Simulation summary

C-type Y₂O₃, nitrogen incorporated on the oxygen sublattice, charge +3, spin 1, about C1 symmetry, nucleus: Y with 5 O at 2.15 to 2.38 Å and 1 N at 2.45 Å, 2.45 Å from the atom with the most spin
functional: hybrid DFT (HSE06)
remark: this charge is never the stable one; the isotropic part lacks core polarization
isotropic ⁸⁹Y hyperfine coupling a: 4.31 MHz
axial ⁸⁹Y hyperfine coupling b (A∥ = a + 2b): -2.20 MHz